Calculated properties

## the aqueous cleavage of the Hf-O bond of HfF3-OHf(OH)3 (a cluster model of HfO2) by F⁻, 3 further explicit waters, etchant at 1 mol/L, a path on which the metal first binds the new group
ωB97M-V/C-PCM//B3LYP-D4 results
remark: this method missed its lab check; the metal has fewer neighbors than in many solids, so may react far more easily than its film; the metal may hold too few waters; ωB97M-V's barriers on metals are below measured ones; forms with a further bridge, which can be much lower, were left out
Gibbs free energy barrier at 25 °C (largest rise from the reactants or any preceding minimum): 81.3 kJ mol⁻¹
log10(k<sub>Eyring</sub>/s⁻¹) per bond at 25 °C with 1 mol/L etchant: -1.5

## the aqueous cleavage of the Al-P bond of Al(OH)2(H2O)-PH2 (a cluster model of AlP) by HBr, 3 further explicit waters, etchant at 1 mol/L, its parts already together, a path on which the metal first binds the new group
r2SCAN-D4/SMD//B3LYP-D4 results
remark: this method missed its lab check; the metal has fewer neighbors than in many solids, so may react far more easily than its film; the metal may hold too few waters; ωB97M-V's barriers on metals are below measured ones
Gibbs free energy barrier at 25 °C (largest rise from the reactants or any preceding minimum): 40.4 kJ mol⁻¹
log10 of the per-bond transition state theory rate in s⁻¹ at 25 °C with 1 M preformed etchant complex: 5.7

## Zn-Te bond breaking by H<sub>3</sub>PO<sub>4</sub>(aq) in ZnTe modeled as a Zn(OH)(H<sub>2</sub>O)<sub>2</sub>-TeH cluster, 1 M etchant, 3 more waters treated explicitly, bond from the metal to the incoming group forms first
ωB97M-V/SMD//B3LYP-D4 results
remark: this method missed its lab check; the metal has fewer neighbors than in many solids, so may react far more easily than its film; the metal may hold too few waters; ωB97M-V's barriers on metals are below measured ones
Gibbs free energy barrier at 25 °C (largest rise from the reactants or any preceding minimum): 44.8 kJ mol⁻¹
log10(k<sub>Eyring</sub>/s⁻¹) per bond at 25 °C with 1 mol/L etchant: 4.9

## the aqueous cleavage of the Si-N bond of Si(NH2)2(OH)-NH2 (a cluster model of silicon nitride) by HO2⁻ (keeping its O-O bond), 3 further explicit waters, etchant at 1 mol/L, an alternative to the lowest path found, associative path
LC-ωPBE-D3(BJ)/SMD//B3LYP-D4 results
remark: this method missed its lab check; ωB97M-V's Si-N barriers are far below those from measured etch rates
Gibbs free energy barrier at 25 °C (largest rise from the reactants or any preceding minimum): 40.6 kJ mol⁻¹

## aqueous acid attack by H<sub>3</sub>O⁺ on cluster-modeled InP (In(OH)<sub>2</sub>(H<sub>2</sub>O)-PH<sub>2</sub>) with hydrolytic In-P bond rupture, hydrolysis, 1 extra explicit water, 1 M etchant
ωB97M-V/C-PCM//B3LYP-D4 results
remark: this method missed its lab check; the metal has fewer neighbors than in many solids, so may react far more easily than its film; the metal may hold too few waters; with so few waters the barrier may be far off; ωB97M-V's barriers on metals are below measured ones
Gibbs free energy barrier at 25 °C (largest rise from the reactants or any preceding minimum): 116.9 kJ mol⁻¹
log10(k<sub>Eyring</sub>/s⁻¹) per bond at 25 °C with 1 mol/L etchant: -7.7

## the aqueous cleavage of the Si-O bond of SiF3-OHf(OH)3 (a cluster model of a silicate of Hf) by acid hydrolysis with H3O⁺, 3 further explicit waters, etchant at 1 mol/L, associative path
PBE0-D3(BJ)/SMD//B3LYP-D4 results
remark: this method missed its lab check; the metal has fewer neighbors than in many solids, so may react far more easily than its film; the metal may hold too few waters; forms with a further bridge, which can be much lower, were left out
Gibbs free energy barrier at 25 °C (largest rise from the reactants or any preceding minimum): 47.4 kJ mol⁻¹
log10(k<sub>Eyring</sub>/s⁻¹) per bond at 25 °C with 1 mol/L etchant: 4.5

## the aqueous cleavage of the Ge-O bond of Ge(OH)3-OSiH3 (a cluster model of SiGe's oxide) by HF, 6 further explicit waters, etchant at 1 mol/L, associative path
ωB97M-V/SMD//B3LYP-D4 results
remark: this method missed its lab check
Gibbs free energy barrier at 25 °C (largest rise from the reactants or any preceding minimum): 36.8 kJ mol⁻¹
log10(k<sub>Eyring</sub>/s⁻¹) per bond at 25 °C with 1 mol/L etchant: 6.3
log_10 of the per-bond second-order Eyring rate constant (M⁻¹ s⁻¹) at 25 °C in the dilute limit: 6.3

## reaction of the HF2⁻ anion with NbO(OH)2–ONbO(OH)2 (model compound for Nb2O5) that cleaves the Nb–O linkage in water, with 3 extra explicit water molecules and 1 M etchant, route where the new group first attaches to the metal
PBE0-D3(BJ)/SMD//B3LYP-D4 results
remark: this method missed its lab check; rough, as its top isn't a saddle; the metal has fewer neighbors than in many solids, so may react far more easily than its film; the metal may hold too few waters; ωB97M-V's barriers on metals are below measured ones; forms with a further bridge, which can be much lower, were left out
Gibbs free energy barrier at 25 °C (largest rise from the reactants or any preceding minimum): 45.7 kJ mol⁻¹
log10(k<sub>Eyring</sub>/s⁻¹) per bond at 25 °C with 1 mol/L etchant: 4.8

## breaking of the Hf-O bond in a cluster model of HfO<sub>2</sub>, Hf(OH)F<sub>2</sub>-OHf(OH)<sub>3</sub>, by HF with H<sub>3</sub>O⁺ participation in the aqueous phase, explicit solvation by 3 further H2O, 1 mol/L etchant with its constituents already together, a pathway other than the lowest identified, initiated by coordination of the new group to the metal
ωB97M-V/SMD//B3LYP-D4 results
remark: this method missed its lab check; a structure keeps a stray imaginary mode; the metal has fewer neighbors than in many solids, so may react far more easily than its film; the metal may hold too few waters; ωB97M-V's barriers on metals are below measured ones; forms with a further bridge, which can be much lower, were left out
Gibbs free energy barrier at 25 °C (largest rise from the reactants or any preceding minimum): 65.1 kJ mol⁻¹

## HF<sub>2</sub>⁻-mediated Si–O bond scission in the SiO<sub>2</sub> model cluster Si(OSiH<sub>3</sub>)F<sub>2</sub>-OSiH<sub>3</sub> in water, associative attack at 1 molar etchant, with 4 more water molecules included explicitly
r2SCAN-D4/SMD//B3LYP-D4 results
remark: this method missed its lab check; rough, as its top isn't a saddle
Gibbs free energy barrier at 25 °C (largest rise from the reactants or any preceding minimum): 21.6 kJ mol⁻¹
log10(k<sub>Eyring</sub>/s⁻¹) per bond at 25 °C with 1 mol/L etchant: 9.0

## aqueous H<sub>2</sub>O<sub>2</sub> oxidation, with NH<sub>3</sub> participating, of the Si–Ge bond in a cluster mimicking SiGe (SiH<sub>2</sub>(OH)-GeH<sub>3</sub>), 3 additional explicit water molecules, 1 M preassociated etchant, stepwise oxidation
r2SCAN-D4/SMD//B3LYP-D4 results
remark: this method missed its lab check; ωB97M-V's barriers for Ge and SiGe are far above those from measured etch rates
Gibbs free energy barrier at 25 °C (largest rise from the reactants or any preceding minimum): 26.1 kJ mol⁻¹
log10 of the per-bond transition state theory rate in s⁻¹ at 25 °C with 1 M preformed etchant complex: 8.2

## aqueous-phase hydrolysis of the Si–O linkage in Si(CH<sub>3</sub>)(OH)<sub>2</sub>-OH, a cluster mimicking a low-dielectric-constant organosilicate, with the assistance of H<sub>3</sub>PO<sub>4</sub>, 3 additional explicit water molecules, 1 M etchant, direct pathway without an adduct, not the lowest path found
ωB97M-V/SMD//B3LYP-D4 results
remark: this method missed its lab check
Gibbs free energy barrier at 25 °C (largest rise from the reactants or any preceding minimum): 87.5 kJ mol⁻¹

## the aqueous cleavage of the Si-C bond of Si(OSiH3)2(OH)-CH3 (a cluster model of a low-k organosilicate) by two HF, 3 further explicit waters, etchant at 1 mol/L, its parts already together, associative path
r2SCAN-D4/SMD//B3LYP-D4 results
remark: this method missed its lab check
Gibbs free energy barrier at 25 °C (largest rise from the reactants or any preceding minimum): 155.1 kJ mol⁻¹
log10 of the per-bond transition state theory rate in s⁻¹ at 25 °C with 1 M preformed etchant complex: -14.4

## the aqueous cleavage of the Si-O bond of Si-OH at a corner of the cube Si8O12, whose other corners bear H (a cluster model of SiO2) by HF, 3 further explicit waters, etchant at 1 mol/L, an alternative to the lowest path found, associative path
LC-ωPBE-D3(BJ)/SMD//B3LYP-D4 results
remark: this method missed its lab check
Gibbs free energy barrier at 25 °C (largest rise from the reactants or any preceding minimum): 65.6 kJ mol⁻¹

## the aqueous cleavage of the Ge-Ge bond of Ge(GeH3)(OH)2-GeH3 (a cluster model of germanium) by HF2⁻, 3 further explicit waters, etchant at 1 mol/L, associative path
ωB97M-V/SMD//B3LYP-D4 results
remark: this method missed its lab check; ωB97M-V's barriers for Ge and SiGe are far above those from measured etch rates
Gibbs free energy barrier at 25 °C (largest rise from the reactants or any preceding minimum): 111.0 kJ mol⁻¹
log10(k<sub>Eyring</sub>/s⁻¹) per bond at 25 °C with 1 mol/L etchant: -6.7
log_10 of the per-bond second-order Eyring rate constant (M⁻¹ s⁻¹) at 25 °C in the dilute limit: -6.7

## the aqueous cleavage of the In-P bond of In(OH)2(H2O)-PH2 (a cluster model of InP) by HF, 4 further explicit waters, etchant at 1 mol/L, an alternative to the lowest path found, a path on which the metal first binds the new group
ωB97M-V/SMD//B3LYP-D4 results
remark: this method missed its lab check; the metal has fewer neighbors than in many solids, so may react far more easily than its film; the metal may hold too few waters; ωB97M-V's barriers on metals are below measured ones
Gibbs free energy barrier at 25 °C (largest rise from the reactants or any preceding minimum): 95.9 kJ mol⁻¹

## Si–Si bond breaking by F⁻ attack on Si(SiH<sub>3</sub>)(OH)<sub>2</sub>-SiH<sub>3</sub> in water (cluster model for Si), associative attack at 1 molar etchant, with 6 more water molecules included explicitly
ωB97M-V/C-PCM//B3LYP-D4 results
remark: this method missed its lab check
Gibbs free energy barrier at 25 °C (largest rise from the reactants or any preceding minimum): 31.5 kJ mol⁻¹
log10(k<sub>Eyring</sub>/s⁻¹) per bond at 25 °C with 1 mol/L etchant: 7.3

## HF<sub>2</sub>⁻-mediated Si–Sn bond scission in the SiGeSn model cluster SiH<sub>2</sub>(OH)-SnH<sub>3</sub> in water, 3 additional explicit water molecules, 1 M etchant, direct pathway without an adduct, not the lowest path found
ωB97M-V/C-PCM//B3LYP-D4 results
remark: this method missed its lab check
Gibbs free energy barrier at 25 °C (largest rise from the reactants or any preceding minimum): 59.9 kJ mol⁻¹

## Si-Si bond cleavage in SiF<sub>3</sub>-SiH<sub>2</sub>F (a cluster model of silicon) by OH⁻ in aqueous solution, associative alternative to the lowest reaction path identified, at 1 M etchant with 3 more explicit waters
ωB97M-V/SMD//B3LYP-D4 results
remark: this method missed its lab check; rough, as a constrained structure stands in for a saddle
Gibbs free energy barrier at 25 °C (largest rise from the reactants or any preceding minimum): 77.5 kJ mol⁻¹

## aqueous-phase acidic hydrolysis of the silicon–nitrogen bond by H<sub>3</sub>O⁺ in silicon nitride modeled as the Si(NHSiH<sub>3</sub>)<sub>2</sub>(NH<sub>2</sub>)-NHSiH<sub>3</sub> cluster, associative alternative to the lowest reaction path identified, at 1 M etchant with 3 more explicit waters
PBE0-D3(BJ)/SMD//B3LYP-D4 results
remark: this method missed its lab check; rough, as a constrained structure stands in for a saddle; ωB97M-V's Si-N barriers are far below those from measured etch rates
Gibbs free energy barrier at 25 °C (largest rise from the reactants or any preceding minimum): 37.5 kJ mol⁻¹

## cleavage of the Si-N bond in Si(NH<sub>2</sub>)(OH)<sub>2</sub>-NH<sub>2</sub> (Si3N4 cluster model) by aqueous F⁻ in the presence of NH<sub>4</sub>⁺, associative route in 1 M pre-associated etchant with 3 extra explicit solvent waters, an alternative to the lowest-lying route located
LC-ωPBE-D3(BJ)/SMD//B3LYP-D4 results
remark: this method missed its lab check; ωB97M-V's Si-N barriers are far below those from measured etch rates
Gibbs free energy barrier at 25 °C (largest rise from the reactants or any preceding minimum): 52.0 kJ mol⁻¹

## aqueous-phase oxidation of the Ge-Ge bond of GeH(GeH<sub>3</sub>)(OH)-GeH<sub>3</sub> (Ge cluster model) by H<sub>2</sub>O<sub>2</sub> + NH<sub>3</sub>, 1 mol dm⁻³ preassociated etchant, 3 further water molecules treated explicitly, oxidation in one elementary step
ωB97M-V/SMD//B3LYP-D4 results
remark: this method missed its lab check; ωB97M-V's barriers for Ge and SiGe are far above those from measured etch rates
Gibbs free energy barrier at 25 °C (largest rise from the reactants or any preceding minimum): 113.6 kJ mol⁻¹
log10 of the per-bond transition state theory rate in s⁻¹ at 25 °C with 1 M preformed etchant complex: -7.1

## the aqueous cleavage of the Si-N bond of Si(NH2)2F-NHSiH3 (a cluster model of silicon nitride) by OH⁻, 6 further explicit waters, etchant at 1 mol/L, associative path
LC-ωPBE-D3(BJ)/SMD//B3LYP-D4 results
remark: this method missed its lab check; ωB97M-V's Si-N barriers are far below those from measured etch rates
Gibbs free energy barrier at 25 °C (largest rise from the reactants or any preceding minimum): 51.3 kJ mol⁻¹
log10(k<sub>Eyring</sub>/s⁻¹) per bond at 25 °C with 1 mol/L etchant: 3.8

## breaking of the Y-O bond in a cluster model of Y<sub>2</sub>O<sub>3</sub>, Y(OH)<sub>2</sub>(H<sub>2</sub>O)-OY(OH)<sub>2</sub>(H<sub>2</sub>O), by HF with H<sub>3</sub>O⁺ participation in the aqueous phase, reactants plus 3 explicit H2O, preformed etchant complex conc. 1 M, incoming group attaches to the metal first
r2SCAN-D4/SMD//B3LYP-D4 results
remark: this method missed its lab check; the metal has fewer neighbors than in many solids, so may react far more easily than its film; the metal may hold too few waters; ωB97M-V's barriers on metals are below measured ones; forms with a further bridge, which can be much lower, were left out
Gibbs free energy barrier at 25 °C (largest rise from the reactants or any preceding minimum): 38.1 kJ mol⁻¹
log10 of the per-bond transition state theory rate in s⁻¹ at 25 °C with 1 M preformed etchant complex: 6.1